Computed values

Within MEAM (force field), B2 MnNi (Pm-3m) (+1.2% biaxial strain in the (110) plane) (remark: not the ground state) is found to have a strain energy of 2.311 meV per atom and a mean in-plane stress σ_∥ (positive = tensile) of 2.556 GPa.
cubic perovskite SrNbO3 (Pm-3m, cubic) (+1% axial strain in the [001] direction) was studied in GGA-PBEsol, where its strain energy equals 1.066 meV per atom and its uniaxial stress (tension positive) equals 2.901 GPa.